[HSE06 on r²SCAN geometries] amorphous InGaZnO4 of low density (5.53 g/cm³), O atom (bonded to 2 Ga and 1 Zn; 3.79 Å from the defect) at an O vacancy (charge +2; the missing O was bonded to 1 In, 1 Ga and 1 Zn; nearest metals Zn at 2.4 Å, In at 2.5 Å, Ga at 2.7 Å, Zn at 3.0 Å and In at 3.2 Å) (remark: such values missed their lab check; a learned potential made the glass): ¹⁷O quadrupole coupling C_Q (eQV_zz/h) = 5.63 MHz